First-principles data

When CH3CH* → CH3C* + H* on Mo(110) is calculated with optB88-vdW//rev-vdW-DF2 (remark: not checked against measurements), the reaction energy for separately adsorbed reactants and products is -0.77 eV.
We ran RPBE//rev-vdW-DF2 on the reaction SiF4* → SiF3* + F* on Ru(0001) (remark: not checked against measurements) and found that its reaction energy for separately adsorbed reactants and products is 0.51 eV.
We ran optB88-vdW//rev-vdW-DF2 on CH2CHC* → CHCHC* + H* on Ir(111) (remark: not checked against measurements) and found that its reaction energy for separately adsorbed reactants and products is 0.18 eV.
We ran RPBE//rev-vdW-DF2 on the surface reaction MoOBr4(a) → MoOBr3(a) + Br(a) on the Si termination of hexagonal MoSi2(10-11) (remark: this method puts whole depositions too far uphill; the surface itself rearranges) and found that its reaction energy for separately adsorbed reactants and products is -0.88 eV.
When the reaction HfCp2Cl2 → Hf(C5H5)2Cl* + Cl* (HfCp2Cl2 = dichlorobis(cyclopentadienyl)hafnium) at a full inhibitor layer of acetic acid (bound by AcOH → C2H3O2* + ½ H2; 6.7 per nm²), less one molecule per cell, on clean Cu(111) (cell footprint 1.48 nm²) is calculated with rev-vdW-DF2//r2SCAN+rVV10 (remark: not checked against measurements; a product has no bond to the surface, and might desorb; the inhibitors move aside, over an unknown barrier), the reaction energy to the adsorbed products, relative to the separated reactants is 0.92 eV.
When the elementary step cyclo[CH2CH2CHCHCH]* → c-C5H6* + H* on RhAl(110) (Al/Rh termination) is calculated with RPBE//rev-vdW-DF2 (remark: not checked against measurements), the reaction energy for separately adsorbed reactants and products is -0.22 eV.
We ran optB88-vdW//rev-vdW-DF2 on the elementary step CH3N(C)CH* + * → CH3NC* + CH* on Rh(111) (remark: not checked against measurements) and found that its reaction energy for separately adsorbed reactants and products is -0.77 eV.
When the reaction O-H* + MoOCl4 → O-MoCl4(OH)* on methylated amorphous SiO2 (a model of SiOCH), with 2.8 Si-CH3 and 1.4 OH per nm² (1.45 nm² cell) is calculated with ωB97M-V//r2SCAN+rVV10 (remark: not checked against measurements; one patch of a glass that a learned potential made; the slab may have a lower form), the reaction energy to the adsorbed products, relative to the separated reactants is 0.30 eV.